First-principles data

Crystal & Space group & System & Functional & Remark & Result \\
\hline
orthorhombic ErFeIr & Imma & - & r2SCAN meta-GGA & - & cell volume per atom 16.9 Å³/atom \\
monoclinic In$_{2}$Sn(310) surface & C2/m & - & r2SCAN+rVV10 & perhaps lowered by a distortion & surface energy σ 0.43 J m⁻² \\
cubic Bi$_{3}$Al$_{5}$O$_{12}$ & Ia$\bar{3}$d & - & r2SCAN meta-GGA & - & formation energy per atom -2.52 eV per atom \\
Na2PdS2 & Cmc21 & - & HSE06 hybrid DFT & - & theoretical band gap E$_{g}$ 2.03 eV \\
zinc-blende Ge$_{0.5}$Si$_{0.5}$ & - & - & Boltzmann equation in r2SCAN & - & wave-like tunneling fraction of the lattice thermal conductivity at 300 K from the Boltzmann transport equation with r2SCAN 0.00 %; κ$_{L}$,max/κ$_{L}$,min at 300 K (r2SCAN, BTE) 1.00; lowest principal lattice thermal conductivity at 300 K from the phonon Boltzmann equation with r2SCAN force constants 135.14 W/(m K); mean fractional phonon linewidth at T = 300 K from r²SCAN Boltzmann transport calculations 0.20 %; κ$_{l}$,avg at T = 300 K (r²SCAN) 135.1 W/(m K) \\
KInSe2 & Fdd2 & - & r2SCAN+rVV10 & - & formation energy per atom -1.07 eV per atom \\
monoclinic Tl$_{2}$ThTe$_{3}$ & C2/m & - & derived from AMSET without the carriers' screening of phonons (r2SCAN's bands fitted to HSE06's, with spin-orbit coupling), and from the phonons' Boltzmann equation (r2SCAN+rVV10) & - & dimensionless figure of merit at 600 K, optimised over electron concentration, with the phonon thermal conductivity scaled from 300 K 0.653 \\
monoclinic BaTi$_{2}$O$_{5}$ (barium dititanate) & C2 & temperature: 300, mass of: Ba, mass: 27.0 & Boltzmann equation in r2SCAN, with Ba's mass set to 27 & - & relative coherence contribution to the lattice thermal conductivity at 300 K (BTE, r2SCAN, one element's mass changed) 25.01 %; four-phonon contribution to the total scattering rate of heat-carrying phonons at 300 K with one element's mass modified (BTE, r2SCAN) 11.7 %; phonon MFP at 50% κ$_{L}$ accumulation at 300 K from the r2SCAN BTE with the atomic mass of one element modified 18.8 nm; κ$_{ph}$,a (300 K, r2SCAN BTE, modified mass for one atomic species) 3.73 W/(m K); b-axis lattice thermal conductivity at 300 K (BTE, r2SCAN) with the atomic mass of one element changed 3.92 W/(m K); phonon thermal conductivity in the c direction at 300 K from the BTE with r2SCAN force constants and one element assigned a different mass 3.19 W/(m K) \\
monoclinic Y$_{4}$NCl$_{5}$ & C2/m & - & vdW-DF3-opt2 & - & theoretical band gap E$_{g}$ 0.00 eV \\
Mg5ZnN4 & Pmmn & - & r2SCAN+rVV10 & - & rigidity modulus 67 GPa; Young's modulus E 171 GPa \\
orthorhombic Na$_{3}$CuTe$_{2}$ & Pnma & temperature: 600, bands: hse06, carriers: electrons, doping: 19 & phonons at Γ and the response to a field (r2SCAN+rVV10) & - & relative permittivity ε$_{r}$ (static, AMSET input) 9.4; effective energy of the polar optical phonons 21 meV \\
ST12 germanium & - & - & r2SCAN meta-GGA & - & net magnetization 0.00 μB per atom \\
chalcopyrite MgSnAs$_{2}$ & - & - & r2SCAN+rVV10 & - & lattice contribution to the thermal conductivity at 300 K, maximized over direction (Boltzmann equation, r2SCAN functional) 13.44 W/(m K) \\
orthorhombic YRhGa & Pnma & - & r2SCAN meta-GGA & - & ω$_{max}$(Γ) without LO-TO splitting 202 cm^-1; frequency of the lowest-lying optical mode 61 cm^-1; Y vibrational wavenumber (in phase with its own images) 139 cm^-1 \\
monoclinic Ca$_{2}$Cu$_{2}$HfS$_{5}$ & C2/m & - & PBE0 & - & high-frequency relative permittivity 6.34; frequency of the softest optical mode at the Brillouin-zone center 45 cm^-1; highest zone-centre vibrational frequency including the LO shift 343 cm^-1 \\
BiNiO3 & P21/c & - & r2SCAN meta-GGA & the magnetic order is undecided & net magnetization 0.20 μB per atom \\